Computed values

At the DD-PBE0 + transition-state theory with r2SCAN prefactors level, low-density amorphous InGaZnO₄ (4.75 g/cm³) with an O vacancy (model 8 (168 atoms/cell)) (remark: a learned potential made the glass; not checked against measurements; corrected for the glass's own relaxation; a lower path may be missing) shows an activation energy of the defect's diffusivity (charge +2, 100 to 400 °C) of 1.60 eV and a log10 of the diffusivity's Arrhenius prefactor in cm²/s (charge +2, 100 to 400 °C) of -2.1.

According to PBEsol on HSE06 geometries, the gold interstitial (Auᵢ) in α-quartz SiO₂ (charge +2, spin 1/2, about C2 symmetry, nucleus: Si with 4 O at 1.59 to 1.66 Å, 3.33 Å from the atom with the most spin, mean of 2 alike) has a net spin on the atom (in its Voronoi cell) of 0.000 electrons.